TM predicts that tetragonal Ni2Cu2Al3 intermetallic (I4mm) ((001) biaxial strain, ε_∥ = +2.4%, ε_⊥ = 0) has a density of states N(E) averaged over approximately E_F ± 0.2 eV of 0.355 states/eV per atom.
N12-SX predicts that Ta2TiSiC4 (P3m1) has a density of states N(E) averaged over approximately E_F ± 0.2 eV of 0.338 states/eV per atom.
DFT-PBEsol gives orthorhombic ordered In0.5Ga0.5As0.5Sb0.5 (Pmmm) a density of states N(E) averaged over approximately E_F ± 0.2 eV of 0.494 states/eV per atom and an average v_F of 7.412 10⁵ m/s.
DFT-r2SCAN gives orthorhombic LaCoIr intermetallic (Imma) (pressure: 10 GPa) a density of states N(E) averaged over approximately E_F ± 0.2 eV of 0.824 states/eV per atom.
WC predicts that tetragonal CrPt5 intermetallic (P4/mmm) has a density of states N(E) averaged over approximately E_F ± 0.2 eV of 1.252 states/eV per atom, a spin polarization near the Fermi level of 6.12 % and a largest on-site spin moment of 0.555 Bohr magnetons.
DFT-HSE06 gives cubic Cd3SbBr3 (Pm-3m) a density of states N(E) averaged over approximately E_F ± 0.2 eV of 0.080 states/eV per atom.
DFT-HSE06 predicts that tetragonal hafnium niobium carbide (Hf4NbC5) (I4/m) has a density of states N(E) averaged over approximately E_F ± 0.2 eV of 0.148 states/eV per atom.
DFT-PBEsol gives rhombohedral yttrium gold telluride (YAuTe2) (R-3m) a density of states N(E) averaged over approximately E_F ± 0.2 eV of 0.047 states/eV per atom.